formula; space group; theory; result
Cs2Li2CaI6; C2/m; r2SCAN+rVV10; "⟨V_Bader⟩(Cs) 43.7 Å^3; ⟨V_Bader⟩(Li) 4.4 Å^3; ⟨V_Bader⟩(Ca) 14.5 Å^3; ⟨V_Bader⟩(I) 60.4 Å^3"
Pd9PtAg2; P4/mmm; r²SCAN; "⟨V_Bader⟩(Pd) 15.2 Å^3; ⟨V_Bader⟩(Pt) 16.9 Å^3; ⟨V_Bader⟩(Ag) 14.9 Å^3"
Ca3Mn2Cu2As4; P-3m1; r²SCAN; "⟨V_Bader⟩(Ca) 13.8 Å^3; ⟨V_Bader⟩(Mn) 14.6 Å^3; ⟨V_Bader⟩(Cu) 17.2 Å^3; ⟨V_Bader⟩(As) 30.3 Å^3"
La3Pt2Sn4; C2/m; r²SCAN; "⟨V_Bader⟩(La) 23.8 Å^3; ⟨V_Bader⟩(Pt) 29.7 Å^3; ⟨V_Bader⟩(Sn) 29.0 Å^3"